Computed values

SnAg2SeS2 in Cmc21, Se vacancy (VSe) by r²SCAN+rVV10 with HSE06 band edges (remark: further charges may be stable) -> zero phonon line (hole capture at charge -1) 0.83 eV, relaxation energy (hole capture at charge -1) 0.15 eV, mean phonon energy (hole capture at charge -1) 16 meV, lower bound on the Huang Rhys factor (hole capture at charge -1) 9.5, classical barrier to nonradiative capture (hole capture at charge -1) 0.76 eV, emission peak if radiative (hole capture at charge -1) 0.68 eV
beta-aluminum titanate (100) surface, Al2TiO5-terminated, with Al2TiO5 beneath by r2SCAN -> filled surface states above valence top 0.28 eV, empty surface states below conduction bottom 0.16 eV, tensile surface stress averaged over directions 3.2 N/m
Be2MgTe3 in Cc, Te interstitial (Te_i) by r²SCAN+rVV10 with HSE06 band edges -> transition level above valence band (-1/-2) 2.29 eV, transition level below conduction band (-1/-2) 0.47 eV
Sr2Zr7O16 in R-3, interstitial Sr, in the growth that favours it most by r²SCAN with HSE06 band edges -> formation energy with Fermi level at valence band top (charge +2) -2.26 eV, formation energy with Fermi level at valence band top (charge +1) 2.16 eV
NaBeAs in P63/mmc, (10-10) surface, ending in Be (out of BeAs) over As (out of BeAs) and 2 Na, from the bulk band edges by HSE06 -> electron affinity 1.47 eV
SnCu4P10 (01-12) surface in R3m, terminated by a half-occupied layer of CuP2, with Cu2P2 beneath, from the bulk band edges by r2SCAN -> electron affinity 4.86 eV
ordered In0.25Ga0.75N in P3m1, Sn incorporated on the In sublattice (SnIn) by HSE06 -> transition level above valence band (+1/0) 1.84 eV, transition level below conduction band (+1/0) 0.02 eV
BaNdGaO4 in P212121, F on O's site, site 4a at 0.24 0.45 0.3 by r²SCAN with HSE06 band edges (remark: further charges may be stable) -> zero phonon line (hole capture at charge -1) 3.75 eV, relaxation energy (hole capture at charge -1) 1.92 eV, emission peak if radiative (hole capture at charge -1) 1.83 eV, emission width at 300 K (hole capture at charge -1) 0.79 eV
SnPb3Te4 (110) surface in P4/mmm, SnPb3Te4-terminated, with SnPb3Te4 beneath by r²SCAN+rVV10 -> outer atoms move out from slab middle (Pb) -0.14 Å, outer atoms move out from slab middle (Sn) -0.24 Å
α-CsCl in Pm-3m, (211) surface, ending in CsCl over CsCl, from the bulk band edges by HSE06 -> ionization potential 6.62 eV [experimental value: CsCl (Pm-3m): ionisation energy 7.71 eV (photoelectric threshold)]
Rh2Ca13 (111) surface in P-1, Ca-terminated, with Ca, Ca, Ca, Ca, Ca and Rh beneath by r2SCAN -> work function 2.60 eV
Ca5Si2N6 in C2/m, Li incorporated on the Ca sublattice (LiCa), site multiplicity 4, Wyckoff letter h, frac. coords 0 0.24 0.5 by r²SCAN with HSE06 band edges (remark: further charges may be stable) -> emission width at 300 K (electron capture at charge 0) 0.54 eV
cubic scandium oxide in Ia-3, vacancy–N complex (VO–NO) by HSE06 -> metastable transition level above valence band (+5/+4) 0.55 eV, metastable transition level below conduction band (+5/+4) 5.15 eV, metastable transition level above valence band (+4/+3) 1.53 eV, metastable transition level below conduction band (+4/+3) 4.17 eV, metastable transition level above valence band (+3/+2) 1.39 eV, metastable transition level below conduction band (+3/+2) 4.30 eV
CoCaSi2O6 (110) surface in C2/c, terminated by O (out of SiO2), with SiO (out of SiO2) and O beneath by r²SCAN+U -> empty surface states below conduction bottom 0.48 eV, tensile surface stress averaged over directions 2.3 N/m
HfCu2Se3 in C2/m, Se interstitial (Se_i), under the most favorable growth conditions for the defect by r²SCAN with HSE06 band edges (remark: further charges may be stable) -> formation energy with Fermi level in mid gap 2.14 eV
SrAl2O4 in P63, neutral O vacancy, site 6c at 0.09 0.37 0.51, O-rich by r2SCAN -> unrelaxed formation energy 6.88 eV, change of net moment 0.0 μB